Computed values

- cubic TmN(100) with a hexagonal NiSb(0001) overlayer: r²SCAN+rVV10 with HSE06 band edges (remark: this method failed a lab check: a barrier's change between two metals on one substrate; 4f levels left out) electron injection barrier 0.08 eV, hole injection barrier 0.86 eV
- Rh on 6H-SiC(000-1): r²SCAN with HSE06 band edges (remark: this method failed its lab check) electron injection barrier 1.13 eV, hole injection barrier 1.77 eV
- Pd2Ge on F-terminated diamond(111): r²SCAN with HSE06 band edges (remark: this method failed its lab check) electron injection barrier 0.79 eV, hole injection barrier 4.50 eV
- a-P0.8Ta0.2O2.5 on a GaN substrate: r²SCAN with hybrid band edges (remark: a learned potential made the glass; this method failed a lab check: barrier for electrons) conduction band offset (insulator relative to the semiconductor) 3.349 eV
- a-Ga0.8Tm0.2O1.5 on a GaN substrate: r²SCAN with hybrid band edges (remark: a learned potential made the glass; this method failed a lab check: barrier for electrons; 4f levels left out) conduction band offset (insulator relative to the semiconductor) 0.668 eV
- corundum-type Al2O3(01−12)–Sn(100) interface: r²SCAN+rVV10 with HSE06 band edges electron injection barrier 3.95 eV
- TaGe2–Ge(111) interface: r²SCAN with HSE06 band edges electron injection barrier 0.67 eV, hole injection barrier -0.01 eV
- ErSb–4H-SiC(0001) interface: r²SCAN with HSE06 band edges (remark: this method failed its lab check; 4f levels left out) electron injection barrier 1.82 eV, hole injection barrier 1.31 eV
- YAu–AlN(10-10) interface: r²SCAN with HSE06 band edges (remark: this method failed its lab check) electron injection barrier 2.65 eV, hole injection barrier 2.96 eV
- V2C on GaAs(001): r²SCAN with HSE06 band edges (remark: this method failed its lab check) electron injection barrier 0.50 eV, hole injection barrier 0.72 eV
- Ge in place of Si at the interface of C54-TiSi2(010) on Si(001), 1.35×10¹⁴ per cm²: HSE06 hybrid DFT (remark: an idealized interface; the same calculation in r2SCAN failed its lab check) Schottky barrier height for electrons, φBn 0.38 eV, barrier height for hole injection from the contact 0.77 eV
- HfO2(011) [Pbca] with a tetragonal TaO2(100) overlayer: r²SCAN+rVV10 with HSE06 band edges (remark: this method failed a lab check: a barrier's change between two metals on one substrate) electron injection barrier 1.57 eV, hole injection barrier 4.44 eV
- V2C–O-terminated diamond(111) interface: r²SCAN with HSE06 band edges (remark: this method failed its lab check) electron injection barrier 3.54 eV, hole injection barrier 1.76 eV
- Fm-3m ThN(100) on Pbca HfO2(010): r²SCAN+rVV10 with HSE06 band edges (remark: this method failed a lab check: a barrier's change between two metals on one substrate) electron injection barrier 1.33 eV, hole injection barrier 4.68 eV
- trigonal Cs2PtC2(10-10) with a cubic ScAs(100) overlayer: r²SCAN+rVV10 with HSE06 band edges (remark: this method failed a lab check: a barrier's change between two metals on one substrate) electron injection barrier 1.33 eV, hole injection barrier 0.18 eV
- IrSn–Ge(110) interface: r²SCAN with HSE06 band edges (remark: this method failed its lab check) electron injection barrier 0.72 eV, hole injection barrier -0.07 eV
- orthorhombic ZrO2(100) with a hexagonal Nb3Te4(10-10) overlayer: r²SCAN+rVV10 with HSE06 band edges (remark: this method failed a lab check: a barrier's change between two metals on one substrate) electron injection barrier 1.61 eV, hole injection barrier 3.89 eV
- Ti2Ga–Ge(111) interface: r²SCAN with HSE06 band edges (remark: this method failed its lab check) electron injection barrier 0.68 eV, hole injection barrier -0.03 eV
- tetragonal SrWO4(101) with a monoclinic Ta2Te3(20-1) overlayer: r²SCAN+rVV10 with HSE06 band edges (remark: this method failed a lab check: a barrier's change between two metals on one substrate) electron injection barrier 3.81 eV, hole injection barrier 2.14 eV
- CoSi2(111)/Si(111) interface (type B) with Pt substituted for Co, at a coverage of 1.95 × 10¹⁴ atoms cm⁻²: HSE06 hybrid DFT (remark: an idealized interface; the same calculation in r2SCAN failed its lab check) Schottky barrier height for electrons, φBn 0.53 eV, barrier height for hole injection from the contact 0.63 eV
- tetragonal Ca2ZnN2(001) with a tetragonal NbAs(001) overlayer: r²SCAN+rVV10 with HSE06 band edges (remark: this method failed a lab check: a barrier's change between two metals on one substrate) electron injection barrier 0.76 eV, hole injection barrier 0.84 eV
- a-Sc0.8Ti0.2O1.6 on a MoTe2 monolayer substrate: r²SCAN with hybrid band edges (remark: a learned potential made the glass; this method failed its lab check) conduction band offset (insulator relative to the semiconductor) 1.761 eV, valence band offset (hole barrier) 2.401 eV
- Rh3Se8–4H-SiC(000-1) interface: r²SCAN with HSE06 band edges (remark: this method failed its lab check) electron injection barrier 1.81 eV, hole injection barrier 1.33 eV
- P42/mnm RuO2(101) on I41/a BaWO4(101): r²SCAN+rVV10 with HSE06 band edges (remark: this method failed a lab check: a barrier's change between two metals on one substrate) electron injection barrier 2.89 eV, hole injection barrier 3.33 eV
- ZrW2–4H-SiC(0001) interface: r²SCAN with HSE06 band edges (remark: this method failed its lab check) electron injection barrier 1.13 eV, hole injection barrier 2.00 eV
- Be on InAs(001): r²SCAN with HSE06 band edges (remark: this method failed a lab check: a barrier's change between two contacts on one III–V crystal; this method failed a lab check: a barrier's change between two nitrides or other such compounds on Si or Ge) electron injection barrier -0.59 eV, hole injection barrier 0.84 eV
- cubic RbHgF3(110) with a cubic Nb(110) overlayer: r²SCAN+rVV10 with HSE06 band edges (remark: this method failed a lab check: a barrier's change between two metals on one substrate) electron injection barrier -0.27 eV, hole injection barrier 2.49 eV
- orthorhombic OsSb2(101) with a cubic FeNi3(100) overlayer: r²SCAN+rVV10 with HSE06 band edges (remark: this method failed a lab check: a barrier's change between two metals on one substrate) electron injection barrier 0.36 eV, hole injection barrier 0.53 eV
- Ti2AlN–3C-SiC(110) interface: r²SCAN with HSE06 band edges (remark: this method failed its lab check) electron injection barrier 0.52 eV, hole injection barrier 1.71 eV
- monoclinic Ga2Se3(010) with a cubic Ir(110) overlayer: r²SCAN+rVV10 with HSE06 band edges (remark: this method failed a lab check: a barrier's change between two metals on one substrate) electron injection barrier 1.05 eV, hole injection barrier 1.00 eV
- Al on β-Ga2O3(010): r²SCAN with HSE06 band edges (remark: this method failed its lab check) electron injection barrier -0.03 eV, hole injection barrier 4.21 eV
- N substituting for Si at the Sc3Si5(11-20)/Si(001) interface, at a coverage of 1.12 × 10¹⁴ atoms cm⁻²: r2SCAN meta-GGA (remark: another sort of site lies lower; an idealized interface; this method failed its lab check) Schottky barrier height for electrons, φBn 0.12 eV, barrier height for hole injection from the contact 0.65 eV